Calculated properties

With r2SCAN, we obtain for a hydrogen interstitial in Ge (q = -1) an on-site force constant of H (softest direction) of 2.0 eV/Å², an on-site force constant of H (intermediate direction) of 2.0 eV/Å² and an on-site force constant of H (stiffest direction) of 7.7 eV/Å².
Calculations on a hydrogen interstitial in InP (q = -1) with r2SCAN (remark: rough, as an atom is too loosely held to be harmonic) yield an on-site force constant of H (softest direction) of 1.8 eV/Å², an on-site force constant of H (intermediate direction) of 2.3 eV/Å² and an on-site force constant of H (stiffest direction) of 2.6 eV/Å².
With PBEsol, we obtain for a hydrogen interstitial in sapphire (Al2O3) (q = +1) an on-site force constant of H (softest direction) of 2.9 eV/Å², an on-site force constant of H (intermediate direction) of 5.9 eV/Å² and an on-site force constant of H (stiffest direction) of 27.1 eV/Å².
Calculations on a hydrogen interstitial in cubic In2O3 (q = +1) with r2SCAN yield an on-site force constant of H (softest direction) of 2.7 eV/Å², an on-site force constant of H (intermediate direction) of 3.8 eV/Å² and an on-site force constant of H (stiffest direction) of 37.8 eV/Å².
With HSE06, we obtain for a hydrogen substitutional in cubic C in Fd-3m (neutral, off-center H, 1 unpaired electron) (remark: its small supercell probably lowers the symmetry; from a small supercell, whose images affect the defect strongly) an on-site force constant of H (softest direction) of 5.6 eV/Å², an on-site force constant of H (intermediate direction) of 6.3 eV/Å² and an on-site force constant of H (stiffest direction) of 33.0 eV/Å².